{"compound": "Ca-Zn compound CaZn", "space_group": "Pm-3m, #221", "method": "r²SCAN", "volume [Å³/atom]": 24.4}
{"compound": "sodium ruthenium arsenide NaRu2As2", "space_group": "I4/mmm, #139", "method": "r²SCAN", "volume [Å³/atom]": 17.9}
{"compound": "SbAs3TeS5", "space_group": "P21, #4", "method": "r2SCAN+D4", "volume [Å³/atom]": 26.2}
{"compound": "bismuth copper fluoride BiCuF6", "space_group": "R-3, #148", "method": "HSE06", "volume [Å³/atom]": 16.4}
{"compound": "hafnium zirconium boride Hf2ZrB6", "space_group": "P6/mmm, #191", "method": "r²SCAN", "volume [Å³/atom]": 10.0}
{"compound": "potassium silver fluoride K3Ag3F13", "space_group": "P1, #1", "method": "r2SCAN+rVV10", "volume [Å³/atom]": 15.5}
{"compound": "manganese iron osmium germanide Mn6FeOsGe", "space_group": "Pmn21, #31", "method": "r²SCAN", "volume [Å³/atom]": 13.6}
{"compound": "Re-Co-Os-Ir compound Re2CoOs4Ir", "space_group": "Amm2, #38", "method": "r²SCAN", "volume [Å³/atom]": 13.7}
{"compound": "Cd2O(OH)2", "space_group": "P-3m1", "method": "r2SCAN+D3", "volume [Å³/atom]": 10.9}
{"compound": "cobalt manganese fluoride CoMn2F6", "space_group": "P-1, #2", "method": "r2SCAN+U", "volume [Å³/atom]": 12.7}
{"compound": "NaMn3B2O9", "space_group": "C2/m, #12", "method": "r²SCAN", "volume [Å³/atom]": 9.8}
{"compound": "radium thorium bromide RaThBr6", "space_group": "P-31c, #163", "method": "r2SCAN+rVV10", "volume [Å³/atom]": 40.5}